First-principles data

Formula, Method, Valence offset (film less substrate) [eV], Conduction offset (film less substrate) [eV]
cubic CsPbF3(100) on InSe(0001) (P-6m2), r²SCAN+rVV10 with HSE06 band edges, 1.37, 3.03
orthorhombic Pb3O4(100) on cubic Sc2O3(100), r²SCAN+rVV10 with HSE06 band edges, 0.759, -3.18
tetragonal Ba3SiO5(001) on monoclinic La2SiO5(100), r²SCAN+rVV10 with HSE06 band edges, 1.95, 0.642
hexagonal CdSe(0001)A on hexagonal WSe2(0001), r²SCAN+rVV10 with HSE06 band edges, -0.319, -0.278
tetragonal BiOBr(001) on cubic ZnS(110), r²SCAN+rVV10 with HSE06 band edges, -1.01, -1.62
cubic RuS2(100) on tetragonal AgLaOS(001), r²SCAN+rVV10 with HSE06 band edges, -0.948, -1.59
"orthorhombic Ba3P4(010) on rhombohedral Sr2NBr(0001), fit 2", r²SCAN+rVV10 with HSE06 band edges, 1.64, -0.169
"monoclinic LaTaO4(100) on orthorhombic YScO3(001), fit 2", r²SCAN+rVV10 with HSE06 band edges, -1.53, -2.83
cubic HfPdSn(110) on tetragonal CuGaS2(110), r²SCAN+rVV10 with HSE06 band edges, 0.923, -0.680
"cubic YPtSb(110) on cubic NaF(100), fit 2", r²SCAN+rVV10 with HSE06 band edges, 6.83, -1.36
tetragonal BiOF(001) on monoclinic TaON(100), r²SCAN+rVV10 with HSE06 band edges, -1.17, -0.0437
P-3m1 BaMg2As2(0001) on F-43m GaAs(110), r²SCAN+rVV10 with HSE06 band edges, -0.503, -0.235